DFT results

Si(111), with one H on each top Si atom, etch step (*Si)GeHF2 + HF(g) → *SiH + GeHF3(g) (HF breaking the last Ge-Si back bond), 1.15 nm² cell by HSE06-D3(BJ)//r²SCAN+rVV10 with a ωB97M-V cluster correction (remark: not checked against measurements) -> adsorption energy before reaction (negative if bound) -0.33 eV, reaction energy (from the separated reactants to the separated products) -0.05 eV, reaction energy (from the separated reactants to the adsorbed products, before desorption) -0.23 eV, desorption energy of the gaseous product 0.18 eV
polar orthorhombic (space group No. 29, Pca2_1) Hf0.5Zr0.5O2 containing V on 12.5% of cation sites and compensating cation-site vacancies on 3.12% of cation sites, zero stress, single Zr14Hf13V4O64 SQS, homogeneous polarization switching via Pbcm, O ions crossing the cation planes by DFT-PBEsol (remark: not checked against measurements) -> switching barrier 127.1 meV per formula unit, energy of the reversed state relative to the start, with the dopants left in place -0.8 meV per formula unit, spontaneous polarization (half the charge switched along c) 83.9 μC/cm²
adlayer of MoCp on Mo(321), 1.11 nm² surface supercell by optB88-vdW//rev-vdW-DF2 (remark: not checked against measurements) -> mean formation energy per adsorbate (0.9 per nm², against Mo(s), CH4(g) and H2(g)) 3.80 eV, mean formation energy per adsorbate (1.8 per nm², against Mo(s), CH4(g) and H2(g)) 3.65 eV, mean formation energy per adsorbate (2.7 per nm², against Mo(s), CH4(g) and H2(g)) 3.72 eV, mean formation energy per adsorbate (3.6 per nm², against Mo(s), CH4(g) and H2(g)) 4.02 eV, mean formation energy per adsorbate (4.5 per nm², against Mo(s), CH4(g) and H2(g)) 4.64 eV, mean formation energy per adsorbate (6.3 per nm², against Mo(s), CH4(g) and H2(g)) 5.66 eV
A15 trimolybdenum silicide by RPBE//rev-vdW-DF2 -> harmonic enthalpy of formation at 298 K -0.311 eV/atom
4H-silicon carbide, B interstitial (B_i), 4H host, 1×10²⁰ defects per cm³ in charge state +3, single-mode RTA at 300 K, scattering by free electrons and holes omitted by r²SCAN + T-matrix and Boltzmann transport (remark: this method missed its lab check on dopants that give free carriers; the defect's scattering is probably a little low) -> phonon frequency (below which 50% of the heat is carried) 4.0 THz, phonon mean free path (below which 50% of the heat is carried) 1100 nm
bare Ru(0001) surface, ordered monolayer of the phosphonic acid C6H7O3P (R-PO(OH)2 → RPO3H* + ½ H2, R = phenyl) by optB88-vdW on rev-vdW-DF2 geometries (remark: this kind of calculation missed its lab check) -> packing density with the lowest energy per molecule (out of 3.17, 3.97 and 4.54) 3.97 molecules/nm²
the reaction Co(CH2CHCH2)(CO)3* + H* → Co(CO)3* + CH3CHCH2* on Si-terminated CoSi2(111) by harmonic transition-state theory on RPBE//rev-vdW-DF2 (remark: an adsorbed state has a lower form, perhaps behind a barrier; the path may rise further; a lower path, on which other bonds change too, may exist; only an estimate, as no saddle converged) -> log10 of the forward rate constant in s⁻¹ (200 °C, per site at unit coverages) 0.1, log10 of the forward rate constant in s⁻¹ (300 °C, per site at unit coverages) 2.3, log10 of the forward rate constant in s⁻¹ (400 °C, per site at unit coverages) 3.8
loss of chlorine from Al(CH3CH(CH2)CH3)2Cl* to form Al(CH3CH(CH2)CH3)2* and Cl* on aluminum-terminated Al3Ti(110) by rev-vdW-DF2 -> Al-Cl distance in the transition state (breaking bond) 3.24 Å, magnitude of the transition state's imaginary frequency (rigid slab) 47 cm-1, net Bader charge on the adsorbate in the transition state -1.17 e, zero-point correction to the forward barrier -0.01 eV